Computed values

crystal  symmetry  system  functional  remark  surface formation energy [J/m²]  experimental value
ordered Hg0.75Zn0.25S(010) surface  Cm, No. 8  10.1 Å thin film  PBEsol  -  0.28  -
YTaN2O(010) surface  Pmc2_1, No. 26  12.2 Å thin film  SevenNet-0 (machine-learned potential)  -  0.68  -
MnFeCoNi  I-4m2  (100) surface, 3.5 Å film  HSEsol  doubtful: it includes the strain energy of another functional's geometry  1.37  -
BaCo2Ge2(100) surface  I4/mmm, No. 139  7.9 Å thin film  SevenNet-0 (machine-learned potential)  -  0.51  -
YIr2B2(010) surface  Fddd, No. 70  6.9 Å thin film  LDA  doubtful: it includes the strain energy of another functional's geometry  2.41  -
Ba3Ti2O6(101) surface  I4/mmm, No. 139  3.9 Å thin film  HSE06  doubtful: it includes the strain energy of another functional's geometry  0.80  -
Mg4AgGa5(110) surface  P4/mmm, No. 123  6.3 Å thin film  r2SCAN  -  0.76  -
Ba5AuAg4(110) surface  P4/mmm, No. 123  8.5 Å thin film  PET-MAD-S 1.6 (machine-learned potential)  -  0.49  -
Y2SiSe(11-20) surface  R-3m, No. 166  8.1 Å thin film  PBEsol  -  1.34  -
MgNi3(0001) surface  P6_3/mmc, No. 194  6.2 Å thin film  SOGGA  doubtful: it includes the strain energy of another functional's geometry  1.93  -
Ga5PAs3Sb(010) surface  Imm2, No. 44  8.1 Å thin film  r2SCAN  -  0.68  -
SrRhBi(010) surface  P2_1/m, No. 11  11.3 Å thin film  optB86b-vdW  doubtful: it includes the strain energy of another functional's geometry  0.98  -
Ta2RuPt  I4/mmm  (100) surface, 8.1 Å film  HSE06  doubtful: it includes the strain energy of another functional's geometry  3.06  -
ordered In0.25Ga0.75(100) surface  I4/mmm, No. 139  8.1 Å thin film  r2SCAN  -  0.51  -
scheelite-type BaMoO4  I41/a  (001) surface, 6.3 Å film  r2SCAN  -  0.42  -
CeZn2Al2(100) surface  I4/mmm, No. 139  6.2 Å thin film  r2SCAN  doubtful: the cell isn't fully relaxed  1.37  -
CsAuSe3  C2/c  (100) surface, 9.1 Å film  HSE06  -  0.12  -
La2Zn6Ge3(10-10) surface  P-62m, No. 189  13.2 Å thin film  r2SCAN+SOC  doubtful: it includes the strain energy of another functional's geometry  1.11  -
ordered Ga0.4Al0.6Sb(100) surface  I-4m2, No. 119  8.7 Å thin film  LDA  doubtful: it includes the strain energy of another functional's geometry  0.68  -
V2WB6(10-10) surface  P6/mmm, No. 191  4.5 Å thin film  r2SCAN  -  2.77  -
NbCo2Ga  Fm-3m  (110) surface, 6.2 Å film  PBEsol  -  2.19  -
Mg2In3  R-3m  (10-11) surface, 11.5 Å film  LDA  doubtful: it includes the strain energy of another functional's geometry  0.68  -
Au4Cu(100) surface  I4/m, No. 87  6.4 Å thin film  r2SCAN  doubtful: it includes the strain energy of another functional's geometry  1.23  Cu0.2Au0.8 (alloy): mean surface energy = 1.14 J/m² (1123 K)
barium titanate (BaTiO3)  P2_1/m, No. 11  (001)-oriented surface, 18.9 Å thin film  vdW-DF  doubtful: it includes the strain energy of another functional's geometry  0.47  -
SrPSe3(110) surface  P2_1/c, No. 14  9.2 Å thin film  r2SCAN  doubtful: it includes the strain energy of another functional's geometry  0.55  -
WRu3CoSi5  P4mm  (110) surface, 6.2 Å film  PET-OMat-S (machine-learned potential)  -  1.33  -
Fe3CoPt4(110) surface  P4/mmm, No. 123  3.8 Å thin film  EAM (force field)  -  2.73  -
Au2Cu3Al2(001) surface  C2/m, No. 12  12.6 Å thin film  PBEsol  -  1.34  -
BaMgY2O5  Immm  (100) surface, 7.5 Å film  mBEEF  doubtful: it includes the strain energy of another functional's geometry  1.16  -
Ce2N2Se(10-11) surface  P-3m1, No. 164  6.1 Å thin film  PBEsol  -  1.28  -
Cs2MgBr4(100) surface  I4/mmm, No. 139  10.7 Å thin film  PET-MAD-S 1.6 (machine-learned potential)  -  0.19  -
MoNi8(100) surface  I4/mmm, No. 139  7.4 Å thin film  HSE06  doubtful: it includes the strain energy of another functional's geometry  1.06  -